Calculated properties

When triclinic C16H24Cl2N2O4 [P-1] (biaxially strained by -2% in the (001) plane) is calculated with r2SCAN+D3(BJ), the total energy per atom referenced to zero strain is 0.704 meV/atom and the half-trace of the in-plane stress tensor (compression negative) is -0.662 GPa. We ran PET-OMAD-S (machine-learned potential) on r-Al2Ti (+1.5% equibiaxial strain in (001), other strain components zero) and found that its total energy per atom referenced to zero strain is 5.319 meV/atom and its half-trace of the in-plane stress tensor (compression negative) is 3.568 GPa. When tetragonal GaIn4N5 [I-4] (biaxially strained by +1.2% in the (001) plane) is calculated with PET-OMat-S+D3(BJ) (machine-learned potential), the total energy per atom referenced to zero strain is 2.161 meV/atom and the half-trace of the in-plane stress tensor (compression negative) is 1.890 GPa. When orthorhombic Sc3LaO6 [Imm2] (biaxially strained by -0.5% in the (010) plane) is calculated with SevenNet-0+D3(BJ) (machine-learned potential), the total energy per atom referenced to zero strain is 0.625 meV/atom and the half-trace of the in-plane stress tensor (compression negative) is -1.607 GPa. We ran PET-MAD-S 1.6 (machine-learned potential) on monoclinic InSbF6 [C2/m] (ε_[100] = +3%, uniaxial) and found that its total energy per atom referenced to zero strain is 0.942 meV/atom and its uniaxial tensile stress (negative in compression) is 0.598 GPa. When trigonal Zn4Cd2S5Te [P3] (biaxially strained by -4.5% in the (0001) plane) is calculated with PET-OMat-S (machine-learned potential), the total energy per atom referenced to zero strain is 36.28 meV/atom and the half-trace of the in-plane stress tensor (compression negative) is -5.771 GPa. When trigonal Cr2FeSrO8 [P-3m1] (ε_[11-20] = -2%, uniaxial) is calculated with PET-OMat-S (machine-learned potential), the total energy per atom referenced to zero strain is 1.401 meV/atom and the uniaxial tensile stress (negative in compression) is -1.393 GPa. We ran EAM (force field) on orthorhombic Mo2W3Ta3 [Immm] (ε_[001] = +2.4%, uniaxial) and found that its total energy per atom referenced to zero strain is 8.543 meV/atom and its uniaxial tensile stress (negative in compression) is 6.960 GPa. When orthorhombic Cu3IrTa4 [Pmmm] (ε_[010] = +1.5%, uniaxial) is calculated with SevenNet-0 (machine-learned potential), the total energy per atom referenced to zero strain is 0.629 meV/atom and the uniaxial tensile stress (negative in compression) is 0.908 GPa. When orthorhombic SnHfCd2Cu4S8 [Amm2] (ε_[100] = +1.6%, uniaxial) is calculated with DFT-r2SCAN, the total energy per atom referenced to zero strain is 1.139 meV/atom and the uniaxial tensile stress (negative in compression) is 1.150 GPa. We ran r2SCAN+D3(BJ) on trigonal SbS [P-3m1] (biaxially strained by -0.5% in the (0001) plane) and found that its total energy per atom referenced to zero strain is 0.366 meV/atom and its half-trace of the in-plane stress tensor (compression negative) is -0.458 GPa. When Al2MgO4 spinel (biaxially strained by -0.5% in the (110) plane) is calculated with rigid-ion Morse (force field), the total energy per atom referenced to zero strain is 0.541 meV/atom and the half-trace of the in-plane stress tensor (compression negative) is -1.853 GPa. We ran SevenNet-l3i5 (machine-learned potential) on PuGa2 [P6/mmm] (+2.25% biaxial strain in the (11-20) plane) and found that its total energy per atom referenced to zero strain is 10.28 meV/atom and its half-trace of the in-plane stress tensor (compression negative) is 3.407 GPa. When Ti8MnWCo2 [C2/m] (+3% shear strain between [100] and [010]) is calculated with SevenNet-l3i5 (machine-learned potential), the total energy per atom referenced to zero strain is 1.829 meV/atom and the σ_shear is 1.315 GPa. When orthorhombic TaLaN2O [Fmmm] (biaxially strained by +1% in the (100) plane) is calculated with PET-OMAD-S (machine-learned potential), the total energy per atom referenced to zero strain is 3.600 meV/atom and the half-trace of the in-plane stress tensor (compression negative) is 4.321 GPa. We ran PET-MAD-S 1.6 (machine-learned potential) on orthorhombic Zn2LaGeC [Cmcm] (+1.6% equibiaxial strain in (001), other strain components zero) and found that its total energy per atom referenced to zero strain is 5.604 meV/atom and its half-trace of the in-plane stress tensor (compression negative) is 3.079 GPa.